Calculated properties

Crystal  Space group  Case  Theory  Remark  Result
Sr4AlNbO8  P21/c  vacancy on the Nb sublattice (V_Nb), in the growth that favours it most  r2SCAN with HSE06 band edges  further charges may be stable  formation energy with the Fermi level at midgap 3.34 eV
K3BiOs2O9  P-3m1  -  r2SCAN  -  principal component of the electric field gradient at the bismuth site -2.38 ×10²¹ V/m²; magnitude of CQ(Bi) 24.3 MHz; highest zero-field quadrupole resonance frequency of the Bi nuclei 4.06 MHz; principal component of the electric field gradient at the osmium site -3.52 ×10²¹ V/m²; Os quadrupolar asymmetry parameter ηQ 0.00
Ba2MgBiSb  Cmc21  -  r2SCAN+SOC  The undoped crystal's own electrons and holes change the coefficient by 10 μV/K or more up to 10¹⁸ per cm³ at 900 K, and the second set's often at heavier doping and lower temperature too. Those values hang on the gap, and on giving electrons and holes the same relaxation time. r2SCAN usually makes a gap too narrow. HSE06 gives these bands a gap of 0.82 eV  relaxation-time-normalized electrical conductivity of the undoped crystal parallel to the a axis at room temperature 2e-06 ×10¹⁸ per Ω m s; undoped electrical conductivity over relaxation time along the b axis at room temperature 7.8e-07 ×10¹⁸ per Ω m s; intrinsic σ/τ along c at room temperature 5.6e-07 ×10¹⁸ per Ω m s
rhombohedral MgB9N (10-11)/tetragonal Bi2O2Se (112) interface  -  -  r2SCAN+rVV10  -  work per unit area to separate the interface into two free surfaces 1.68 J m-2; minimum atom–atom distance between film and substrate 1.45 Å; interfacial dipole 0.46 eV
AuPCl4  P21/c  -  r2SCAN+rVV10  -  principal component of the electric field gradient at the gold site -49.4 ×10²¹ V/m²; Au quadrupolar asymmetry parameter ηQ 0.36; magnitude of CQ(Au) 654 MHz; highest zero-field quadrupole resonance frequency of the Au nuclei 334 MHz
CuIrTeO6  C2/c  -  r2SCAN+U  -  magnitude of CQ(Ir) 365 MHz; highest zero-field quadrupole resonance frequency of the Ir nuclei 184 MHz
NbFe2Pd  P4/mmm  -  r2SCAN+SOC  -  orbital magnetic moment of iron with spins along c 0.055 μB; Fe orbital magnetic moment (spin quantization axis along a) 0.048 μB
CaRhIrO6  P-31c  -  r2SCAN+SOC  -  magnetic anisotropy constant K 9.41 MJ/m³; E_MAE 3.4 meV per magnetic atom
zincblende GeSi  F-43m  substitutional Mg impurity at the Si site (Mg_Si)  DD-RSH-CAM  further charges may be stable  ε(2-/-) − Ev 0.72 eV; Ec − ε(2-/-) 0.28 eV
Sr5O4  I4/m  -  r2SCAN shifted to the HSE06 gap  -  coefficient of direct absorption for 589 nm light 34 per μm
RbFeTiS3  Cmcm  -  r2SCAN shifted to the HSE06 gap  -  real refractive index (589 nm) 2.14
bilayer Zn3In2S6  -  -  r2SCAN+rVV10  -  kn 41.9 GPa/nm; interlayer shear stiffness 11.5 GPa/nm; vertical separation Δz from the lower layer's top atom to the upper layer's bottom atom 3.011 Å
Gd2W4O15  P21/c  at 300 K  r2SCAN  -  lattice thermal conductivity (κl) along [100] 1.4 W/m-K; lattice thermal conductivity along [010] 1.4 W/m-K; lattice thermal conductivity along [001] 1.1 W/m-K
Sr6PdP2N  P21/c  -  r2SCAN+rVV10  -  formation energy per atom -0.90 eV per atom
CuGeSbO5  C2/c  -  r2SCAN shifted to the HSE06 gap  -  optical absorption edge at 10 μm⁻¹ (direct transitions only) 1.02 eV
Pb2NdAl3O8  Pn-3m  -  HSE06  4f levels left out  calculated Eg (with SOC) 3.54 eV; calculated minimum direct band gap with spin-orbit coupling 3.82 eV
kukharenkoite-(La) (Ba2La(CO3)3F)  -  -  GW (G0W0 from r2SCAN)  -  calculated direct band gap 8.16 eV; calculated Eg (with SOC) 7.91 eV; calculated minimum direct band gap with spin-orbit coupling 8.11 eV
CrNiPt2  P4/mmm  -  r2SCAN+SOC  -  magnetic anisotropy constant K -12.6 MJ/m³; E_MAE -2.1 meV per magnetic atom
tetragonal CdSnP2 (100)/tetragonal ZnSnAs2 (100) stack, lattice match 2  -  -  HSE06  not checked against measurements  valence band offset ΔEv (positive if lower in ZnSnAs2) -0.41 eV; conduction band offset ΔEc (positive if lower in ZnSnAs2) 0.14 eV
Rb2Cu3Br8  P-1  -  HSE06  -  calculated bandgap 1.96 eV
Hg2SnCl6  C2/c  -  r2SCAN+rVV10  -  principal component of the electric field gradient at the mercury site -57.0 ×10²¹ V/m²; Hg quadrupolar asymmetry parameter ηQ 0.13; magnitude of CQ(Hg) 534 MHz; highest zero-field quadrupole resonance frequency of the Hg nuclei 267 MHz
NaAuH3  P-1  -  r2SCAN+rVV10  -  magnitude of CQ(Au) 1160 MHz; highest zero-field quadrupole resonance frequency of the Au nuclei 580 MHz
K2Al2Sb2O7  P-3m1  at 300 K  r2SCAN  -  τ_median of heat carriers along the axis of smallest κ 4.4 ps
β-Al2TiO5  Cmcm  -  r2SCAN  -  electron polaron mass 8.6 mₑ
V2Te3  P-1  -  r2SCAN  -  C24 -1.5 GPa; C34 0.6 GPa; C36 -0.8 GPa
K2Zn2Si8O19  C2  at 300 K  r2SCAN  -  phonon frequency below which 50% of the heat is carried for a grain size of 100 nm 89 cm^-1
MgPd5Au2  Pbam  -  r2SCAN  -  magnitude of CQ(Au) 72.7 MHz; highest zero-field quadrupole resonance frequency of the Au nuclei 36.6 MHz
Bi2O2S  Pnnm  -  HSE06+SOC  -  undoped electrical conductivity over relaxation time at 600 K 3.9e-05 ×10¹⁸ per Ω m s
ZnSiO3  Ibam  hole-type charge carriers  HSE06+SOC  The holes are so heavy that they may hop rather than move in bands, which the calculation assumes  peak τ-scaled power factor σS²/τ at room temperature 13 ×10¹⁰ W/(m K² s); peak τ-scaled power factor σS²/τ at 600 K 15 ×10¹⁰ W/(m K² s); peak τ-scaled power factor σS²/τ at 900 K 17 ×10¹⁰ W/(m K² s)
La4Pd5Pt2  P2/m  -  r2SCAN  -  principal component of the electric field gradient at the platinum site 32.5 ×10²¹ V/m²; Pt quadrupolar asymmetry parameter ηQ 0.37
Sc2S3  C2/m  substitutional Mn impurity at the Sc site (Mn_Sc), site 2a at 0 0 0, in the growth that favours it most  r2SCAN with HSE06 band edges  -  formation energy with the Fermi level at midgap 0.27 eV
BaEu2CoO5  Immm  -  r2SCAN+U  -  imaginary part of the interband dielectric function at 0.5 eV 9.0; imaginary part of the interband dielectric function at 0.75 eV 2.5; imaginary part of the interband dielectric function at 1 eV 2.7; imaginary part of the interband dielectric function at 1.25 eV 1.7; imaginary part of the interband dielectric function at 1.5 eV 0.98; imaginary part of the interband dielectric function at 2 eV 0.73